Simulation summary

Co2Fe3 in I4/mmm, tetragonal, (001)-oriented surface, film thickness 14.1 Å
functional: r²SCAN
calculated E_gap: 0.00 eV

AuSiY in P6_3mc, hexagonal, (11-20)-oriented surface, film thickness 10.6 Å
functional: HISS+SOC
calculated E_gap: 0.00 eV

BiBr2LaO2 in P4mm, tetragonal
functional: HSE06
calculated E_gap: 3.08 eV

InZnZr2 in P4/mmm, tetragonal, (110)-oriented surface, film thickness 8.6 Å
functional: LDA
calculated E_gap: 0.00 eV

Sr2Au2PAs in P-6m2
functional: HSE06
calculated E_gap: 0.00 eV

Ir2Pt in I4/mmm, tetragonal, (100)-oriented surface, film thickness 8.2 Å
functional: HSEsol+SOC
calculated E_gap: 0.00 eV

At in Cmce, orthorhombic, isolated sheet, 1 ML
functional: r2SCAN+D3(BJ)
calculated E_gap: 0.91 eV

In4LaPd in Cmcm, orthorhombic, (110)-oriented surface, film thickness 8.8 Å
functional: HSE06
calculated E_gap: 0.00 eV

Hf2PdS6 in P-1, triclinic
functional: PBE0
calculated E_gap: 2.22 eV

STeZn2 in I-42d, tetragonal
functional: HSE06
calculated E_gap: 2.42 eV
observed: ZnS0.5Te0.5 (alloy): band gap 2.36 eV

As2Ga3InSb2 in Cm, monoclinic
functional: HSE06
calculated E_gap: 0.28 eV

CoFe10Pd in C2/m, monoclinic
functional: PBEsol+SOC
calculated E_gap: 0.00 eV

AuLaSiZn2 in Imm2, orthorhombic
functional: HSE06
calculated E_gap: 0.00 eV

ZrMoSi in Pnma, (010) surface, 7.0 Å film
functional: HSE06
calculated E_gap: 0.00 eV

HgNaPS4 in I-4, tetragonal, (100)-oriented surface, film thickness 6.3 Å
functional: HSE06
calculated E_gap: 3.31 eV

Rb2Cu2HfTe4 in C2/m, (010) surface, 8.3 Å film
functional: GGA-PBEsol
calculated E_gap: 1.04 eV

AlGa2Sr in Pnma, orthorhombic
functional: HISS
calculated E_gap: 0.00 eV

CsIF6 in R-3, (11-20) surface, 8.1 Å film
functional: r2SCAN+SOC
calculated E_gap: 4.44 eV

Cs2K2SeTe in Imma, orthorhombic
functional: GGA-PBEsol
calculated E_gap: 2.01 eV

AgCu2Mg, thin film exposing the (100) face, approximately 10 Å in thickness, {110}-oriented in the parent tetragonal frame, gold in place of the outermost silver
functional: SOGGA
calculated E_gap: 0.00 eV

AgAuCuIn2Sn in Pmm2, orthorhombic
functional: r²SCAN
calculated E_gap: 0.00 eV

Ge2N8SiSn3 in Cm, monoclinic
functional: GLLB-SC
calculated E_gap: 1.81 eV

CoCuSnBi in P3m1, (11-20) surface, 6.1 Å film
functional: HSE06
calculated E_gap: 0.00 eV

AuCl2K in C2/m, monoclinic, (100)-oriented surface, film thickness 12.2 Å
functional: r²SCAN
calculated E_gap: 4.00 eV